Computed values

formula & space group & case & theory & remark & distance between the Ti-O neighbours that the load stretches most (at 5% tensile strain) [Å] & distance between the Ti-O neighbours that the load stretches most (at 7.5% tensile strain) [Å] & distance between the Ti-O neighbours that the load stretches most (at 10% tensile strain) [Å] & distance between the Ti-O neighbours that the load stretches most (at 12.5% tensile strain) [Å] & distance between the Ti-O neighbours that the load stretches most (at 15% tensile strain) [Å] & distance between the Ti-O neighbours that the load stretches most (at 17.5% tensile strain) [Å] \\
\hline
titania & I41/amd & anatase structure, in tension along [100], other stresses relaxed & DFT-r2SCAN & past the first instability in r2SCAN & 2.011 & 2.054 & 2.098 & 2.144 & 2.189 & 2.235 \\